Compound  Case  Method  Remark  Molecular adsorption energy (negative if bound) [eV]
amorphous SiO2 with 4.1 OH per 100 Å² of surface  H2O adsorbed on a full inhibitor layer of bis(dimethylamino)dimethylsilane (bound by SiMe2(NMe2)2 + H* → SiC4H12N* + C2H7N; 2.1 per nm²), in-plane cell area 1.45 nm²  r²SCAN+rVV10  this method missed its lab check on layers' densities and losses; one patch of a glass that a learned potential made; the slab has a lower form  -0.72
bare Ru(0001)  (cyclopentadienyl)tris(dimethylamido)hafnium adsorbed on a full inhibitor layer of 1,3-dimethylimidazol-2-ylidene (bound by IMe → C5H7N2* + ½ H2; 3.8 per nm²), less one molecule per cell,, 1.57 nm² cell  optB88-vdW//r²SCAN+rVV10  not checked against measurements  -1.31
β-Si3N4(0001) surface with 6.0 Cl atoms and 6.0 NH groups per nm²  butanethiol adsorbed, in-plane cell area 1.50 nm²  rev-vdW-DF2//r²SCAN+rVV10  not checked against measurements  -0.35
bare W(110) slab  tetrakis(dimethylamido)hafnium adsorbed on a full inhibitor layer of 1,3-diisopropylimidazol-2-ylidene (bound by IiPr → C9H15N2* + ½ H2; 1.3 per nm²), in-plane cell area 1.48 nm²  r²SCAN+rVV10  not checked against measurements; the reference layer relaxed to a lower form  -1.11